Calculated properties

Ga2AlPAs2 in I-4m2, no. 119
functional: PET-OMat-S (machine-learned potential)
remark: without LO-TO splitting
maximum zone-center phonon frequency (no LO-TO splitting): 377 1/cm

Cd4HgTe5 in R3m, no. 160
functional: Stillinger-Weber (force field)
remark: without LO-TO splitting
maximum zone-center phonon frequency (no LO-TO splitting): 203 1/cm

PdAuSn8 in C222
functional: PET-OMat-S (machine-learned potential)
remark: without LO-TO splitting
maximum zone-center phonon frequency (no LO-TO splitting): 148 1/cm

AgCu2Al3 in C2, no. 5
functional: PET-OMat-S (machine-learned potential)
remark: without LO-TO splitting
maximum zone-center phonon frequency (no LO-TO splitting): 339 1/cm

IrPtO4 in Cmmm
functional: GGA-PBE
remark: without LO-TO splitting
maximum zone-center phonon frequency (no LO-TO splitting): 721 1/cm

MnFe2Co2 in C2/m, no. 12
functional: PET-OMat-S (machine-learned potential)
remark: without LO-TO splitting
maximum zone-center phonon frequency (no LO-TO splitting): 297 1/cm

PdNi in C2/m, no. 12
functional: MACE-MPA-0 (machine-learned potential)
remark: without LO-TO splitting
maximum zone-center phonon frequency (no LO-TO splitting): 241 1/cm

In2BiTe3 in P-3m1, no. 164
functional: GGA-PBEsol
remark: without LO-TO splitting
maximum zone-center phonon frequency (no LO-TO splitting): 112 1/cm

Cr3Fe2 in C2/m, no. 12
functional: PET-OMat-S (machine-learned potential)
remark: without LO-TO splitting
maximum zone-center phonon frequency (no LO-TO splitting): 301 1/cm

MnCuCdAl in P4mm, no. 99
functional: MACE-MPA-0 (machine-learned potential)
remark: without LO-TO splitting
maximum zone-center phonon frequency (no LO-TO splitting): 270 1/cm

NiIn4 in Ccce, no. 68
functional: GGA-PBEsol
remark: without LO-TO splitting
maximum zone-center phonon frequency (no LO-TO splitting): 193 1/cm

NbOBrI in C2, no. 5
functional: MACE-MPA-0+D3(BJ) (machine-learned potential)
remark: without LO-TO splitting
maximum zone-center phonon frequency (no LO-TO splitting): 484 1/cm